- AgCu7O4 (#10), +0.75% equibiaxial strain in (010): PBEsol distance from copper to the furthest atom in its first coordination sphere 1.853 angstrom, ε⊥ (normal to the (010) plane) -1.313 %
- monoclinic Cu2SnS3, +2.4% equibiaxial strain in (001): r2SCAN distance from copper to the furthest atom in its first coordination sphere 2.376 angstrom, ε⊥ (normal to the (001) plane) -1.693 %
- Ti2CuAl (#65), pressure: 2 GPa: r2SCAN distance from copper to the furthest atom in its first coordination sphere 2.877 angstrom, change in cell volume -1.516 %
- ordered CuInSe1.5S0.5 (#5), +1.6% axial strain in the [010] direction: PBE distance from copper to the furthest atom in its first coordination sphere 2.464 angstrom